amorphous SiO2 with 4.1 OH groups/nm², O atom (in C4H11O2Si; bonded to H and Si; accepting an H bond from O, donating an H bond to O) of the adsorbed product of the step O-Si(nPr)(OMe)2* + H2O → O-Si(nPr)(OH)(OMe)* + MeOH (earlier: Si(nPr)(OMe)3 binds at O-H and loses OMe as MeOH), 0.69 nm⁻² coverage by r2SCAN ΔSCF on r2SCAN+rVV10 geometries (remark: not checked against measurements; one small patch, and a learned potential made the glass; the surface is metastable, as it has a lower form; the product may have lower forms) => O 1s XPS peak shift in binding energy, referenced to O with 2 bonded H neighbours in H2O vapour -1.81 eV, initial-state O 1s chemical shift referenced to O bonded to 2 H atoms in the free H2O molecule 0.49 eV, screening term in ΔE_B(O 1s) relative to O bound to 2 H in H2O(g) -2.30 eV
clean (10-10)-oriented AlN surface, surface N atom (bonded to 3 Al, and to Al of the adsorbate; level with the adsorbate-free surface's top heavy atom) beside intact adsorbed AlMe2Cl, 1.08 nm⁻² coverage by r2SCAN+rVV10 (remark: at best metastable, as a reacted form is lower) => shortest N–Al bond length 1.87 angstrom, distance from N to its farthest bonded Al neighbor 1.89 angstrom, N(surface)-Al(adsorbate) bond distance 1.82 angstrom
amorphous WO3 with 4.1 OH per nm² (a model of tungsten's native oxide), reaction [C4H9O3P]H* + Ru(EtCp)2 → [C4H9O3P]Ru(EtCp)* + EtCpH (Ru(EtCp)2 = bis(ethylcyclopentadienyl)ruthenium) at a full inhibitor layer of butylphosphonic acid (bound by BuPO3H2 + OH* → PC4H10O3* + H2O; 1.4 per nm²), 1.46 nm² cell by r2SCAN+rVV10 (remark: not checked against measurements; may be too low, as electrons probably enter the slab's coarsely sampled conduction band; one patch of a glass that a learned potential made) => TS energy relative to separated reactants 1.55 eV, reaction energy to the adsorbed products, relative to the separated reactants 0.62 eV, ΔE_rxn (separated reactants → separated products) 1.77 eV
bare W(110), C atom (in C2H5Zn; bonded to 2 H, C and Zn) of reacted ZnEt2 (split into C2H5Zn (on W) and C2H5 (on W)), coverage 0.88 per nm² by PBEsol ΔSCF on r2SCAN+rVV10 geometries (remark: not checked against measurements; other products may be lower) => core-level C 1s binding-energy shift (relative to C bonded to 2 H, C and Zn in gaseous ZnEt2, after adding the adsorbate-free surface's work function) -1.41 eV
interstitial F in amorphous InGaZnO4 (cooled at 270 K/ps), at a site where it rests at charge -1 as a fluoride ion, with F bonded to In at 2.12 Å, In at 2.21 Å, Fermi level at the conduction band minimum, against ½F2 by r²SCAN (remark: a learned potential made the glass; not checked against measurements; one site in one model) => charged-state formation energy (q = -1) -3.42 eV
decomposition of surface-bound SiF3CH3 to surface-bound CH3 and SiF3 on silicon-terminated TaSi2(10-12) by harmonic transition-state theory on rev-vdW-DF2 (remark: this method missed its lab check on barriers) => log10 k_fwd (s⁻¹) at 200 °C -6.1, log10 k_fwd (s⁻¹) at 300 °C -3.2, log10 k_fwd (s⁻¹) at 400 °C -1.1, 300 °C reverse rate constant per site at unit coverages, log10(k/s⁻¹) -4.5, log10 of the reaction probability per incident gas molecule at 300 °C -16.1
Si(110):H, reaction CH3(g) + H* → CH4(g) (abstraction by a radical) at a surface Si atom, 1.25 nm² supercell by r2SCAN+rVV10 => TS bond length of the new C-H bond 1.85 angstrom, TS bond length of the scissile Si-H bond 1.56 angstrom, transition-state ν_imag (lower bound) 345 cm-1
amorphous HfO2 with 6.7 OH per nm², reaction OH* + PhPO3H2 → C6H6O3P* + H2O (with further changes of bonds; PhPO3H2 = phenylphosphonic acid), 1.19 nm² cell, gas at 10 Pa by transition-state theory on HSE06-D3(BJ)//r2SCAN+rVV10 (remark: r2SCAN+rVV10 missed its lab check on sticking probabilities; one patch of a glass that a learned potential made; other bonds change too; with estimated vibrations) => log10 of the net rate per site in s⁻¹ at 150 °C, ignoring competing reactions 4.3, log10 of the net rate per site in s⁻¹ at 250 °C, ignoring competing reactions 4.3, log10 of the net rate per site in s⁻¹ at 350 °C, ignoring competing reactions 4.2, log10 of the net rate per site in s⁻¹ at 450 °C, ignoring competing reactions 4.2
gaseous WBr2⁺, cation of: tungsten dibromide by ωB97M-V//ωB97X-D3(BJ) => spin multiplicity of the lowest electronic state 4
surface reaction Al(CH3)3Cl(ads) + RuCl3(ads) → Al(CH3)2Cl(ads) + Ru(CH3)Cl3(ads) on Ru(0001) by rev-vdW-DF2 (remark: this method missed its lab check; a bond is so stretched that an adsorbate may be little more than its pieces; the barrier may be far too high, as the path may not begin at the reactant's lowest pose; the path may not begin at the reactant's pose; only an estimate, as no saddle converged) => reaction barrier referenced to the separately adsorbed reactants 1.52 eV
bare GaN(10-10), O atom (bonded to H and C; donating an H bond to N) of intact adsorbed acetic acid, coverage 1.01 per nm² by HSE06 ΔSCF on r2SCAN+rVV10 geometries (remark: not checked against measurements; at best metastable, as a reacted form is lower) => O 1s binding energy shift relative to O bonded to H and C in gas-phase AcOH -3.76 eV
α-Al2O3, aluminum interstitial (Al_i), charge -2, spin 1/2, about C3 symmetry, nucleus: O with 4 Al at 1.85 to 1.94 Å, 1.89 Å from the atom with the most spin, mean of 3 alike by HSE (remark: the state is in doubt) => ¹⁷O hyperfine coupling (A_xx + A_yy + A_zz)/3 -47.5 MHz, anisotropic ¹⁷O hyperfine coupling constant b (A∥ = a + 2b) -7.19 MHz, ¹⁷O quadrupolar coupling constant C_Q -2.35 MHz, η_EFG 0.32, net unpaired spin inside the atomic Voronoi polyhedron 0.053 electrons, s-orbital spin population in the atom's PAW sphere 0.005 electrons
a-Si3N4 with an areal density of 4.3 per nm² for NH2 and 4.3 per nm² for NH, reaction N-H* + TaCl5 → N-TaCl4* + HCl, A = 1.16 nm², P = 10 Pa by transition-state theory on rev-vdW-DF2//r2SCAN+rVV10 (remark: this method missed its lab check on sticking probabilities; includes a surface proton's move; its edge-sharing tetrahedra may be unusually reactive; one patch of a glass that a learned potential made; the slab has a lower form) => activation energy for reaction out of the adsorbed state from the Arrhenius equation at 250 °C 0.83 eV, common logarithm of the forward reaction rate coefficient (per second, from the adsorbed state) at 250 °C 4.8
otherwise H-covered Si(001)-2×1, reaction SiH2Cl2(g) → SiH2Cl* + Cl* (dissociative adsorption; SiH2Cl goes to the As atom and Cl to the Si atom) at the two atoms of one dimer (bare Si and bare As), 2.36 nm² cell by r2SCAN+rVV10 => new Si-As bond length in the product 2.35 angstrom, new Cl-Si bond length in the product 2.09 angstrom
amorphous gallium zinc oxide with an atomic Ga:Zn ratio of 1:1, metal with a share of the trapped electrons at an O vacancy (charge 0) by HSE06 ΔSCF on r2SCAN geometries (remark: not checked against measurements; a learned potential made the glass) => highest Zn 2p core-level shift among 5 Zn sites, relative to the mean Zn 2p binding energy of the defect-free film 0.38 eV, site-to-site variation (1σ) in the Zn 2p core-level shift across the 5 sites where the atom in question is Zn 0.26 eV
O adsorbed on free-standing single-layer h-BN by dielectric-dependent range-separated hybrid r2SCAN (remark: a charge is only barely stable) => stable defect charge q (E_F = midgap) 0.00 e, upper end of the range of stable charges 0.00 e, most negative stable charge state -2 e
gaseous SeCl(OiPr), name: chloro(isopropoxo)selenium by ωB97M-V//ωB97X-D3(BJ) => energy change of the anion on relaxation from the neutral geometry -1.59 eV
wurtzite AlN with 33.3% Sb on the cation sublattice, zero external stress, random alloy modelled by one Al32Sb16N48 SQS by r2SCAN+rVV10 => V per cation 24.75 Å³, c/a 1.632, mean dimensionless internal parameter, u 0.3770
gaseous Ru(allyl)Br(CO)2, name: (allyl)bromodicarbonylruthenium by ωB97M-V//ωB97X-D3(BJ) => positive-ion energy change on relaxing from the neutral's geometry -0.35 eV, energy change of the anion on relaxation from the neutral geometry -0.56 eV
decomposition of surface-bound CH3CHC(CH)CHCHCH to surface-bound CHCHCHCCH and CH3CH on silicon-terminated CoSi2(111) by rev-vdW-DF2 => length of the breaking C-C bond at the TS 2.05 angstrom, TS imaginary mode frequency with a frozen slab (absolute value) 241 cm-1, net QTAIM charge on the adsorbate in the transition state -2.53 e, ZPE correction to the forward barrier -0.07 eV
a shorted capacitor of tetragonal (P4mm) KNbO3 (001) between Al(001) electrodes, 17 cation planes thick, ending in KO, fcc Al strained to fit the film, abrupt single-domain model by LDA on r2SCAN+rVV10 geometries (remark: not checked against measurements; an electrode reconstructed; sensitive to the k-mesh; carriers spilled into the film in r2SCAN+rVV10, so barriers and fields reflect a pinned band edge, not the interface) => out-of-plane E-field in the film (negative if depolarizing) -0.7 MV/cm
amorphous indium gallium zinc oxide with an atomic ratio of In:Ga:Zn = 5:1:6, O atom (bonded to 2 In, 1 Ga and 1 Zn; 2.49 Å from the defect) at an O vacancy (charge +2; the missing O was bonded to 1 In, 1 Ga and 2 Zn; nearest metals Zn at 2.0 Å, Ga at 2.1 Å, In at 2.3 Å, Zn at 2.8 Å and Zn at 3.0 Å) by r²SCAN (remark: not checked against measurements; a learned potential made the glass; without the cell's charged background, about 0.2 eV higher per unit of positive charge; with the core hole its sign may differ) => initial-state O 1s core-level shift (CLS) from the mean O binding energy in the defect-free film 0.68 eV, defect-induced initial-state shift in the O 1s binding energy of the same atom 0.62 eV
InHfCu2 in Fm-3m, No. 225 by r²SCAN (remark: not checked against measurements) => Sharvin conductance per unit area through the (001) plane 0.558 ×10¹⁵ S/m², Sharvin conductance per unit area through the (110) plane 0.591 ×10¹⁵ S/m², Sharvin conductance per unit area through the (111) plane 0.631 ×10¹⁵ S/m², orientation-averaged ballistic conductance per unit area 0.597 ×10¹⁵ S/m²
one adsorbed Ir atom at a B-type step (triangular microfacet) of Ir(111) with an alternating Ir–Mg step edge by transition-state theory on PBEsol with r2SCAN+rVV10's prefactor (remark: the same calculation in r2SCAN+rVV10 missed its lab check on barriers; the adatom is metastable, as it's lower once it enters or rearranges the surface; the added element's arrangement is assumed; the prefactor is assumed, and may be tenfold off) => per-path rate constant for interlayer exchange down the step at 25 °C 24000 s⁻¹, per-path rate constant for interlayer exchange down the step at 100 °C 970000 s⁻¹, per-path rate constant for interlayer exchange down the step at 250 °C 6.5e+07 s⁻¹, per-path rate constant for interlayer exchange down the step at 400 °C 6.7e+08 s⁻¹